Simulation summary

rev-vdW-DF2//r2SCAN+rVV10 run on (2×1)-reconstructed Si(100) carrying one Br on every dimer atom, etch step (*Si)2(*SiBr)SiBr + Br2(g) → (*Si)(*SiBr)SiBr2 + *SiBr (Br2 breaking the Si-Si back bond), 1.18 nm^2 surface supercell (remark: r2SCAN+rVV10 missed its lab check on barriers; a lower path may exist) finished: activation energy Ea, referenced to the adsorbed state = 1.83 eV, apparent activation barrier relative to the separated reactants = 1.63 eV, activation barrier in the reverse direction = 1.61 eV, max_(i<j) (Ej − Ei) along the reaction path = 1.83 eV
HSE06-D3(BJ)//r2SCAN+rVV10 run on hydroxylated low-cristobalite SiO2(101) with 4.9 non-geminal silanols per nm², etch step (*O)2(*S)SiF + HCl(g) → (*O)(*S)SiClF + *OH (HCl breaking the Si-O back bond; S in place of one of the site's O neighbours), 1.63 nm^2 surface supercell (remark: r2SCAN+rVV10 missed its lab check on barriers) finished: activation energy Ea, referenced to the adsorbed state = 1.48 eV, apparent activation barrier relative to the separated reactants = 1.13 eV, activation barrier in the reverse direction = 0.35 eV